DFT results

the reaction Al(CH3)ClI* → AlClI* + CH3* on Al/Cu-terminated θ-CuAl2(101) by rev-vdW-DF2 (remark: this method missed its lab check) -> energy barrier for the surface reaction from the adsorbed initial state 0.56 eV, transition-state energy referenced to the vapour-phase reactant -1.01 eV
HCOOH* → HCOO* + H* on Cp-precovered Rh(211) (1.7 Cp/nm²), 1.78 nm² cell by RPBE//rev-vdW-DF2 (remark: the search may have missed a lower arrangement of the layer; any barrier to entering the layer is left out) -> transition-state energy referenced to the vapour-phase reactant 0.17 eV
w-AlN, Sc substitutional on Al next to an O substitutional on N, in its lowest form at each charge by DD-r2SCAN (remark: not checked against measurements) -> minimum principal component of the elastic dipole tensor for q = 0 (positive = expansive) 7.9 eV, intermediate eigenvalue of the elastic dipole tensor in charge state 0 (positive for lattice expansion) 10.8 eV, highest principal component of the elastic dipole tensor, P_max (charge state 0, positive for expansion of the host) 12.6 eV
near-interface Ge vacancy in GeO₂/Ge(001), 3.5 Å into the Ge from interface 1, at a site bonded to 4 Ge, Fermi level at the VBM of Ge, against Ge by DFT-HSE06 (remark: one site in one model; not checked against measurements) -> formation energy, charge state -3 4.23 eV, formation energy, charge state -4 5.24 eV
ZB GaAs, N substitutional on As next to a Cu substitutional on Ga, in its lowest form at each charge by DFT-r2SCAN -> algebraically smallest eigenvalue of Pij, the elastic dipole tensor, in the -2 charge state with EF at the valence-band edge (positive if the crystal expands) -15.8 eV, intermediate principal component of the defect elastic dipole in charge state -2, Fermi energy at the valence-band maximum, positive for a defect that expands the host -15.8 eV, highest principal component of the elastic dipole tensor, P_max (charge state -2, Fermi level at the valence band maximum, positive for expansion of the host) -13.7 eV
sulfur on the silicon site near the interface of HfO₂/SiO₂ on Si₀.₇₅Ge₀.₂₅(001) strained to silicon, 2.5 Å into the Si0.75Ge0.25 from interface 1, the upper (001) face of Si0.75Ge0.25 against SiO2 by DFT-r2SCAN (remark: one site in one model; one charge is only metastable; includes a wider rearrangement of the stack; the same calculation in HSE06 missed its lab check) -> ε(+2/+1) − E_VBM, Si₀.₇₅Ge₀.₂₅ -0.13 eV
ordered GeSe₀.₂₅S₀.₇₅ (P-1, triclinic), Sr substitutional on Ge, an ordered alloy, on the 2i site with 3 S neighbours at a mean 2.44 Å, with the pure elements as reservoirs by r2SCAN+rVV10 with HSE06 band edges (remark: not checked against measurements) -> defect formation energy with EF halfway between the VBM and CBM -3.98 eV, q minimizing the formation energy E_f(q) at EF = Eg/2 above the VBM 0.00 e
the reaction 5 Ti(CH3CH(CH3)O)4(g) + 9 SiH2Cl2(g) → Ti5Si3(s) + 6 SiHCl3(g) + 20 CH3C(CH3)O(g) + 16 H2(g) by ωB97M-V with measured sublimation enthalpies and rev-vdW-DF2's formation energy of the solid (remark: this method missed its lab check) -> ΔrH(298 K) 23.11 eV
sinoite (Si₂N₂O), P substitutional on Si next to a P substitutional on Si, charge 0, atom: P with 1 O at 1.61 Å and 2 N at 1.76 to 1.78 Å, part of the defect by DFT-r2SCAN -> ground-state Bader charge of P 2.10 e
hafnon (HfSiO₄), Cu substitutional on Hf, charge 0, spin 3/2, about Cs symmetry, nucleus: O with 1 Si at 1.63 Å, 1 Cu at 1.98 Å and 1 Hf at 2.27 Å, 1.98 Å from the atom with the most spin by DFT-HSE06 (remark: a lower, rearranged state exists; the ground state is unsure) -> ¹⁷O isotropic hyperfine coupling constant -24.4 MHz, axial component of the ¹⁷O hyperfine tensor, (A∥ − A_iso)/2 -6.88 MHz, CQ(¹⁷O) 4.89 MHz, ηQ 0.82, ∫(ρ↑ − ρ↓) dV over the atom's Voronoi cell 0.120 electrons, atomic s spin population ρs (PAW sphere) 0.009 electrons
zinc-blende GaSb (F-43m, cubic), antimony–gallium divacancy, in its lowest form at each charge by DFT-HSE06 (remark: not checked against measurements) -> Ω_rel at q = 0 0.5 Å³, slope of the defect formation energy versus biaxial strain in the (001) plane (tensile positive) for charge state 0 -2 meV/%, minimum ∂E_form/∂ε over orientations, uniaxial tension along [110] with lateral relaxation, charge state 0 -13 meV/%, rate of change of the formation energy with uniaxial-stress tensile strain along [110], q = 0, highest value over orientations 12 meV/%
amorphous Ga-Zn-O with Ga:Zn = 1:1, H atom (neighbours Zn at 1.63 Å (which has 3 O), Zn at 1.74 Å (3 O); nearest O at 2.55 and 2.71 Å) at an O vacancy holding one H (charge -1; as H on metal; the missing O was bonded to 1 Ga and 3 Zn; nearest metals Zn at 1.7 Å, Zn at 1.9 Å, Ga at 2.2 Å, Zn at 2.6 Å and Ga at 3.2 Å) by HSE06 on r2SCAN geometries (remark: such values missed their lab check, which had only other elements; a learned potential made the glass; metals trap two of the electrons) -> NQCC C_Q for ²H 0.078 MHz, asymmetry parameter η of the electric field gradient tensor 0.16
(0001) face of beta-Si₃N₄ bearing 6.0 NH₂ and 6.0 NH species per square nanometre, Hf atom (in Cl5H5HfN3Si2; bonded to 3 N, and to 4 N of the surface) of the adsorbed product of the step Hf-N-H* + Si2Cl6 → Hf-N-Si(SiCl3)Cl2* + HCl (earlier: HfCl4 binds at N-H and loses Cl as HCl, then NH3 replaces the grafted group's Cl with NH2, releasing HCl (three times); SiCl3 = trichlorosilyl), coverage 0.67 per nm² by HSE06 ΔSCF on r2SCAN+rVV10 geometries (remark: its lab check passed, but had no case like this; its calibration, in a metal, may not carry over; the product may have lower forms; less sure for a transition metal in a compound) -> Hf 4f7/2 core-level binding energy (CLBE, from the surface's pre-adsorption vacuum level, aligned to one measured peak) 19.39 eV
amorphous Al2O3 on amorphous InGa3Zn2O8, Al atom (bonded to 4 O at 1.74 to 1.78 Å; 2.2 Å from the defect's centre; 0.1 Å into the amorphous InGa3Zn2O8 from the interface) at an O vacancy (charge 0; 0.2 Å into the amorphous InGa3Zn2O8 from the interface) in a stack by r2SCAN ΔSCF on HSE06 geometries (remark: atoms' shifts narrowly missed their lab check; one small model of the interface; the frozen core made Al's shifts 12% off in test molecules) -> EB(Al 2p, with defect) − EB(Al 2p, same atom without defect) -0.09 eV
cristobalite-like GeSe₂ (I-42d, tetragonal), Cu substitutional on Ge by r2SCAN+rVV10 with HSE06 band edges (remark: this method missed its lab check on levels) -> zero-phonon line for hole capture in charge state -2 1.29 eV, Franck–Condon shift for hole capture at charge -2 0.20 eV, classical hole capture barrier from the configuration coordinate diagram (initial charge -2) 1.46 eV
Mo(CO)6 adsorbed on α-cristobalite SiO2(101) with 4.9 F per nm², coverage 0.61 per nm², intact by HSE06-D3//r2SCAN+rVV10 (remark: not checked against measurements) -> adsorption energy (negative if bound) -0.55 eV